Computed values

gas-phase conversion of NbF5 to Nb(NH2NH)F4 via protonolysis by N2H4 with release of HF by PBE0-D3(BJ)//ωB97X-D3(BJ) (remark: the same calculation in ωB97M-V missed its lab check on transition metals' reaction enthalpies) -> 298 K reaction enthalpy 12.3 kJ/mol
gas-phase conversion of TiBr4 to Ti(NH2NH)Br3 via protonolysis by N2H4 with release of HBr by CCSD(T)//ωB97X-D3(BJ) (remark: the same calculation in ωB97M-V missed its lab check on transition metals' reaction enthalpies) -> 298 K reaction enthalpy -0.4 kJ/mol
the gas-phase reaction NbBr3 → NbBr2 + Br by optB88-vdW//PBE0-D3(BJ) (remark: not checked against measurements) -> ΔH_298K of reaction 369.4 kJ/mol
gas-phase reaction Si(tBu)Cl3 → SiHCl3 + Me2C=CH2 by CCSD(T)//PBE0-D3(BJ) (remark: not checked against measurements) -> ΔH_298K for the reaction 125.1 kJ/mol
addition channel of the gas-phase WO2Cl2 + SiH4 reaction leading to W(SiH3O)(OH)Cl2 by r²SCAN-D4//ωB97X-D3(BJ) (remark: not checked against measurements; strong spin-orbit coupling is left out) -> 298 K reaction enthalpy 47.9 kJ/mol
vapor-phase reaction of the trimethylenemethane complex Ru(TMM)(CO)2 with N2H4 yielding Ru(NH2)2(TMM)(CO)2, tmm: trimethylenemethane by r²SCAN-D4//ωB97X-D3(BJ) (remark: the same calculation in ωB97M-V missed its lab check on transition metals' reaction enthalpies; a species has a lower, rearranged form) -> 298 K reaction enthalpy -15.8 kJ/mol
gas-phase oxygen transfer Ir(MeCp) + N2O → IrO(MeCp) + N2 by PBE0-D3(BJ)//ωB97X-D3(BJ) (remark: the same calculation in ωB97M-V missed its lab check on transition metals' reaction enthalpies; strong spin-orbit coupling is left out) -> 298 K reaction enthalpy -448.5 kJ/mol
gas-phase reaction MoCl6 + H2O → MoCl5(OH) + HCl by ωB97M-V//PBE0-D3(BJ) (remark: not checked against measurements) -> ΔH_298K for the reaction -18.0 kJ/mol, ΔG_r at 298 K and 1 bar -24 kJ/mol, ΔG_r at 500 K and 1 bar -29 kJ/mol, ΔG_r at 700 K and 1 bar -34 kJ/mol
gas-phase reaction AlMe2(OtBu) → AlMe2(OH) + Me2C=CH2 by r²SCAN-D4//PBE0-D3(BJ) (remark: not checked against measurements) -> ΔH_298K for the reaction 59.9 kJ/mol
bimolecular gas-phase insertion step SiF2 + TiBr4 → Ti(SiBrF2)Br3 by PW6B95-D3(BJ)//ωB97X-D3(BJ) (remark: the same calculation in ωB97M-V missed its lab check on transition metals' reaction enthalpies) -> 298 K reaction enthalpy -61.1 kJ/mol
gas-phase silyl group transfer between IrCl3 and Si2H6 producing Ir(SiH3)Cl2 and SiH3Cl by ωB97M-V//ωB97X-D3(BJ) (remark: not checked against measurements; strong spin-orbit coupling is left out) -> 298 K reaction enthalpy -186.9 kJ/mol, free enthalpy of reaction Δ_rG at 100 °C and 1 bar -188.4 kJ/mol, free enthalpy of reaction Δ_rG at 200 °C and 1 bar -188.5 kJ/mol, free enthalpy of reaction Δ_rG at 300 °C and 1 bar -188.4 kJ/mol, free enthalpy of reaction Δ_rG at 400 °C and 1 bar -188.3 kJ/mol
the gas-phase reaction SiF3N(CH3)2 → SiF3NCH3 + CH3 by r²SCAN-D4//PBE0-D3(BJ) -> ΔH_298K of reaction 335.2 kJ/mol
gas-phase reaction MoMe6 + NH3 → MoMe5(NH2) + CH4 by ωB97M(2)//PBE0-D3(BJ) (remark: not checked against measurements) -> ΔH_298K for the reaction -81.8 kJ/mol
gas-phase oxidative addition Ru(CH3)Cp(CO) + SiH4 → RuH(SiH3)(CH3)Cp(CO) by PBE0-D3(BJ)//ωB97X-D3(BJ) (remark: the same calculation in ωB97M-V missed its lab check on transition metals' reaction enthalpies; the bond is only partly broken in the product) -> 298 K reaction enthalpy -158.3 kJ/mol
the gas-phase reaction MoCp2Cl2 → MoCp2Cl + Cl by rev-vdW-DF2//PBE0-D3(BJ) (remark: not checked against measurements) -> ΔH_298K of reaction 300.2 kJ/mol
the gas-phase abstraction Ru(acac)2(CO)2 + H → Ru(CH3C(O)CHC(CH2)O)(acac)(CO)2 + H2, acac: acetylacetonate by ωB97M-V//ωB97X-D3(BJ) (remark: this method missed its lab check on transition metals' reaction enthalpies) -> 298 K reaction enthalpy -34.8 kJ/mol, free enthalpy of reaction Δ_rG at 100 °C and 1 bar -41.9 kJ/mol, free enthalpy of reaction Δ_rG at 200 °C and 1 bar -44.3 kJ/mol, free enthalpy of reaction Δ_rG at 300 °C and 1 bar -46.8 kJ/mol, free enthalpy of reaction Δ_rG at 400 °C and 1 bar -49.5 kJ/mol
gas-phase reaction CHCNH2 → CHCNH + H by optB88-vdW//PBE0-D3(BJ) -> ΔH_298K of reaction 336.2 kJ/mol
gas-phase reaction Al(N(CH3)2)2(dmap) → AlH(N(CH3)2)(dmap) + CH3NCH2, dmap: 1-dimethylamino-2-propoxide by ωB97M-V//PBE0-D3(BJ) (remark: not checked against measurements) -> ΔH_298K of reaction 163.4 kJ/mol
the gas-phase reaction BiPh3 + HF → BiPh2F + C6H6 by ωB97M-V//PBE0-D3(BJ) (remark: not checked against measurements) -> ΔH_298K for the reaction -66.6 kJ/mol, ΔG_r at 298 K and 1 bar -76 kJ/mol, ΔG_r at 500 K and 1 bar -83 kJ/mol, ΔG_r at 700 K and 1 bar -91 kJ/mol
gas-phase reaction CF2O → CFO + F by optB88-vdW//PBE0-D3(BJ) -> ΔH_298K of reaction 510.9 kJ/mol
gas-phase reaction In(NEtMe) → In(NHMe) + C2H4 by ωB97M(2)//PBE0-D3(BJ) (remark: not checked against measurements) -> ΔH_298K for the reaction 86.4 kJ/mol
gas-phase reaction Si(CH3)3(N(CH3)2) + Si(OH)3(Si(OH)3) → Si(CH3)3(Si(OH)3) + Si(OH)3(N(CH3)2), second reactant: a molecular model of an oxygen vacancy, which is an Si-Si bond; surface modeled: silica by PW6B95-D3(BJ)//ωB97X-D3(BJ) (remark: not checked against measurements) -> 298 K reaction enthalpy -18.7 kJ/mol
gas-phase reaction SeH(tBu) → SeH2 + Me2C=CH2 by PBE0-D3(BJ) (remark: not checked against measurements) -> ΔH_298K for the reaction 84.2 kJ/mol, ΔrS(298 K, 1 bar) 159 J/(mol K)
gas-phase reaction ZnI2 + H2O → ZnI(OH) + HI by PBE0-D3(BJ) (remark: not checked against measurements) -> ΔH_298K for the reaction 116.9 kJ/mol, ΔrS(298 K, 1 bar) 16 J/(mol K)
gas-phase reaction cyclo[CH2CHCHCH2CHCHCHCH] → cyclo[CH2CHCHCHCHCHCHCH] + H by CCSD(T)//PBE0-D3(BJ) -> ΔH_298K of reaction 315.4 kJ/mol
gas-phase reaction Al(CH3)ClI → Al(CH3)I + Cl by r²SCAN+rVV10//PBE0-D3(BJ) (remark: not checked against measurements) -> ΔH_298K of reaction 482.0 kJ/mol
gas-phase silyl group transfer between Ni(CH2CHCH2)2 and SiH4 producing Ni(CH2CHCH2)(SiH3) and CH3CHCH2 by PW6B95-D3(BJ)//ωB97X-D3(BJ) (remark: not checked against measurements) -> 298 K reaction enthalpy 97.1 kJ/mol
the gas-phase reaction Al(CH3)3 + cyclo[NHSiH2NHSiH2] → Al(NHSiH2NHSiH2CH3)(CH3)2, second reactant: a molecular model of a silazane ring of two Si; surface modeled: silicon nitride by PBE0-D3(BJ)//ωB97X-D3(BJ) (remark: not checked against measurements; the new group bends back onto the metal, which a surface may not allow; a structure keeps a stray imaginary mode) -> 298 K reaction enthalpy -168.5 kJ/mol
the gas-phase reaction CH3N(CH3)CH2CH2NCH2 → CH3N(CH3)CHCH2 + CH2NH by rev-vdW-DF2//PBE0-D3(BJ) (remark: not checked against measurements) -> ΔH_298K of reaction 50.8 kJ/mol
gas-phase reaction TeBr2 + H2O → TeBr(OH) + HBr by r²SCAN-D4//PBE0-D3(BJ) (remark: not checked against measurements) -> ΔH_298K for the reaction 66.7 kJ/mol
the gas-phase reaction HfCpCl3 + SiF(OSiH3)3 → HfCpCl2F + SiCl(OSiH3)3, second reactant: a molecular model of a fluoride; surface modeled: silica by CCSD(T)//ωB97X-D3(BJ) (remark: not checked against measurements) -> 298 K reaction enthalpy 40.3 kJ/mol
gas-phase reaction CH3CH(CH3)NCHCH3 → CH3CHCH3 + CH3CHN by ωB97M-V//PBE0-D3(BJ) (remark: not checked against measurements) -> ΔH_298K of reaction 311.7 kJ/mol